First-principles data

amorphous mixed oxide of indium, gallium and zinc in the atomic proportions 1:4:1, Ga atom (bonded to 6 O at 1.91 to 2.16 Å), defect-free, melt-quenched sample 1; LAK on r²SCAN geometries (remark: such values missed their lab check; a learned potential made the glass); ⁷¹Ga quadrupolar coupling constant C_Q: -9.4 MHz
MoSi2, [1-11]-oriented step edge on the (110) face, C11b structure, unreconstructed, one layer high, from the vicinal (2 1 -1) surface with terraces 5.9 Å wide, third lowest-energy edge termination in PBEsol at midway chemical potentials, whose least coordinated atom is Mo with 5 neighbours, with 1 fewer Si atom per period than the crystal and its terraces would have; PBEsol (remark: the same calculation in r2SCAN+rVV10 missed its lab check); step energy per repeat unit at the midpoint of the pure-element chemical potential limits: 1702 meV; step energy per unit length at chemical potentials midway between the pure-element limits: 377.0 meV/Å; step energy per repeat unit under Mo-rich conditions (Δμ_Mo = 0 relative to elemental Mo): 1250 meV; step energy per repeat unit under Si-rich conditions (Δμ_Si = 0 relative to elemental Si): 2155 meV
methyl-functionalized amorphous SiO2 (model of SiOCH) with 2.8 Si-CH3/nm² and 1.4 OH/nm², reaction Ru(tmm)(CO)3 → Ru(tmm)(CO)2* + CO (Ru(tmm)(CO)3 = tricarbonyl(trimethylenemethane)ruthenium) at a full inhibitor layer of 1,3-dimethylimidazol-2-ylidene (bound by IMe + H* → C5H9N2*; 0.7 per nm²), A = 1.45 nm² per cell; HSE06-D3(BJ)//r²SCAN+rVV10 (remark: not checked against measurements; one patch of a glass that a learned potential made; the slab may have a lower form); ΔEr for forming the adsorbed products from the non-interacting reactants: 0.68 eV; reaction energy from the separated reactants to the separated products: 0.90 eV
amorphous mixed oxide of indium, gallium and zinc in the atomic proportions 3:1:2, O atom (bonded to 3 In and 1 Zn; 3.78 Å from the defect) at an O vacancy (charge 0; the missing O was bonded to 3 In and 1 Zn; nearest metals Zn at 1.6 Å, In at 1.9 Å, In at 2.5 Å, In at 2.9 Å and In at 3.1 Å); HSE06 on r²SCAN geometries (remark: such values missed their lab check; a learned potential made the glass; it may ionize in a larger cell); oxygen-17 quadrupolar coupling C_Q: 1.59 MHz
Al(CH3CH(CH2)CH3)F* decomposition to Al(CH3CH(CH2)CH3)* + F* on the aluminum-terminated (110) surface of Al3Ti; harmonic transition-state theory on optB88-vdW//rev-vdW-DF2 (remark: the same calculation in rev-vdW-DF2 missed its lab check on barriers); log10 of the forward rate constant in s⁻¹ at 200 °C: 7.4; log10 of the forward rate constant in s⁻¹ at 300 °C: 8.4; log10 of the forward rate constant in s⁻¹ at 400 °C: 9.1; log10 of the reverse rate constant in s⁻¹ at 300 °C, per site at unit coverages: 12.1
bare GaSb(110) surface, reaction Al (adatom) + Ga (top layer) → Al (top layer) + Ga (adatom) (an adatom's exchange into the top layer), A = 1.58 nm² per surface cell; transition-state theory on HSE06-D3(BJ)//r²SCAN+rVV10 (remark: not checked against measurements; its electronic state is in doubt); log k (base 10, s⁻¹), 400 °C: 7.3; log k (base 10, s⁻¹), 550 °C: 8.3; log k (base 10, s⁻¹), 700 °C: 9.0
hexagonal ZnO (P63mc) with Ga substituting for 6.25% of the Zn atoms (2.6×10²¹ cm⁻³), periodic dopants in the neutral charge state, lattice vectors of the r2SCAN-relaxed undoped host, spin-orbit effects omitted; TASK on r²SCAN geometries (remark: not checked against measurements); energy shift upon doping of the lowest component of the split valence band maximum: -0.609 eV; SW of the lowest VBM sublevel: 9 %; doping-induced shift of the second-lowest sublevel of the split valence band edge: -0.033 eV; spectral weight carried by the second-lowest component of the split valence band maximum: 80 %
one Co atom on unsupported monolayer h-BN with a di-vacancy defect; r²SCAN+rVV10 (remark: this method missed its lab check); binding energy at the global-minimum site with respect to the free atom, positive if bound: 7.65 eV; energy at the penetration transition state, referenced to the free atom: -7.49 eV; most favorable site energy measured from bulk cobalt: -2.75 eV; ETS for penetration vs. bulk Co: -2.59 eV; ΔE_min (ref. adatom on pristine sheet): -6.89 eV; energy at the top of the pass-through path measured from the adatom state on the pristine monolayer: -6.73 eV
hydroxylated β-Ga2O3(010), with 5.8 terminal OH and 5.8 bridging OH per nm², reaction O-H* + InMe2(dmp) → O-InMe(dmp)* + CH4 (first ligand exchange; dmp = 3-dimethylaminopropyl), 1.37 nm² cell; r²SCAN+rVV10 (remark: other bonds change too); zero-point energy correction to the reaction energy from the separated reactants to the separated products: -0.02 eV
tungstenite (WS2) (P63/mmc, No. 194), interstitial hydrogen atom, 2H polytype, at the measured lattice, charge +1, D3h symmetry, local vibrational mode: the 3rd highest of 3, mostly of atoms other than the defect's H, in a phonon gap; r2SCAN (remark: its lab check passed, but had no case like this); harmonic vibrational frequency: 204 1/cm
RuCpEt(CO)2 adsorbed on bare θ-TaN(0001), ending in Ta, undissociated, 1.12 molecules/nm²; r²SCAN+rVV10 (remark: this method missed its lab check; the surface is metastable, as it has a lower form; at best metastable, as a reacted form is lower in r2SCAN+rVV10); ΔE_ads (negative means binding): -6.53 eV
4H-SiC (P63mc, No. 186), fluorine–fluorine defect pair (F_i–F_C), 4H polytype, charge 0, on the C site with 4 Si at 1.89 Å, atom: Si with 1 F at 1.74 Å and 3 C at 1.83 to 1.85 Å, 1.7 Å from the defect; r²SCAN ΔSCF (remark: such values missed their lab check; the frozen core may make Si's shifts 10 to 20% too large); initial-state term of ΔEB(Si 2p) (defective minus perfect crystal, same site): 0.81 eV
amorphous In-Ga-Zn oxide (In:Ga:Zn = 10:1:1), In atom (bonded to 5 O and 1 H; to 6 O without the defect; 2.01 Å from the defect) at an O vacancy holding one H (charge -1; as H on metal; the missing O was bonded to 3 In; nearest metals In at 2.1 Å, In at 2.2 Å, In at 2.4 Å, Ga at 2.9 Å and In at 3.5 Å); HSE06 on r²SCAN geometries (remark: such values missed their lab check, which had only other elements; a learned potential made the glass; it may ionize in a larger cell; metals trap two of the electrons, and in HSE06 such forms are almost never as stable as charge +1; includes a lasting rearrangement of the glass); ¹¹⁵In NMR quadrupolar coupling parameter C_Q: 67 MHz
zincblende BP, interstitial chromium atom, dopant-favourable growth limit, μ_Cr − μ_Cr(elemental) = -0.47 eV; r²SCAN with HSE06 band edges (remark: a lower state may be missing; not checked against measurements); charge-state +1 formation energy (EF at the VB maximum): 3.82 eV; charge-state 0 formation energy (EF at the VB maximum): 4.58 eV; charge-state -1 formation energy (EF at the VB maximum): 6.55 eV; charge-state -2 formation energy (EF at the VB maximum): 9.18 eV; defect formation energy with EF halfway between the VBM and CBM: 4.58 eV
Al(N(CH3)2)Cl* decomposition to Al(N(CH3)2)* + Cl* on the aluminum-terminated (110) surface of Al3Ta; optB88-vdW//rev-vdW-DF2 (remark: the same calculation in rev-vdW-DF2 missed its lab check; the top lies below the separated reactants or products); ETS − EIS, with the adsorbed reactant as initial state: 0.71 eV
Ag at the coincidence interface of Mo(001) with TiN(001), substituting on the most compressed Mo site, one solute atom per 0.79 nm², matched at 8:9 surface cells, rotated by 45°, TiN strained by -0.7% and -0.7%; r2SCAN (remark: not checked against measurements; an idealized interface, with no sites tried inside the TiN); E_seg relative to a substitutional site in bulk Mo (negative if bound): -0.45 eV
amorphous mixed oxide of indium, gallium and zinc in the atomic proportions 4:1:1, O atom (neighbours In at 2.10 Å (which has 5 O), In at 2.19 Å (6 O), In at 2.27 Å (6 O), In at 2.33 Å (6 O)), defect-free, melt-quenched sample 2; HSE06 ΔSCF on r²SCAN geometries (remark: not checked against measurements; a learned potential made the glass); O 1s core-level shift (CLS) from the mean O binding energy in the pristine film: -0.09 eV
SiO2-on-GaN heterostructure with (1-100) substrate orientation, mean line of the regular Ga atoms inside the GaN in a stack; r²SCAN ΔSCF on HSE06 geometries (remark: one small model of the interface); EB(Ga 2p, solid, from GaN VBM) − EB(Ga 2p, GaCl3 gas, from E_vac): -10.53 eV
beta-Si3N4, carbon substituting for nitrogen, site: N 2c (3-fold axis), charge state: -1, 1E20 defects/cc, w/o free-carrier scattering, directional avg.; HSE06 (partly with r²SCAN force constants) + T-matrix and Boltzmann transport (remark: the same calculation in r2SCAN missed its lab check on dopants that give free carriers; the defect's scattering is probably a little low; the change in the bonds probably reaches beyond the atoms calculated; this method makes the pure crystal's conductivity far too high); thermal resistivity increment ΔW (300 K): 0.69 m K/kW
H2O on clean InP(110), undissociated, 0.68 molecules/nm²; HSE06-D3//r²SCAN+rVV10 (remark: the same calculation in r2SCAN+rVV10 missed its lab check); ΔE_ads (negative means binding): -0.92 eV
monoclinic HfO2, interstitial palladium atom; DD-RSH-CAM (remark: a lower state may be missing; less sure for a partly filled d or f shell; this method missed its lab check); double donor level (2+/+) above Ev: 3.53 eV; double donor level (2+/+) below Ec: 3.26 eV; donor level (+/0) above Ev: 4.08 eV; donor level (+/0) below Ec: 2.71 eV; transition level (0/2-) above Ev: 5.79 eV; transition level (0/2-) below Ec: 0.99 eV
Σ21 (4-21)[11-2] symmetric tilt grain boundary in bcc Ta; PBEsol (remark: the same calculation in r2SCAN missed its lab check); EGB: 1.502 J m-2
CH2N_ads → HCN_ads + H_ads on silicon-terminated tetragonal WSi2(112); RPBE//rev-vdW-DF2 (remark: not checked against measurements; the surface itself rearranges); surface reaction energy ΔE, each adsorbate in its own cell: 0.27 eV
reaction Ru(cod)(CO)3* → Ru(cyclo[CCH2CH2CHCHCH2CH2CH])(CO)3* + H* on Ru(0001), cod: 1,5-cyclooctadiene; RPBE//rev-vdW-DF2 (remark: this method puts whole depositions too far uphill; a ligand is bound by another atom than usual); surface reaction energy ΔE, each adsorbate in its own cell: 0.13 eV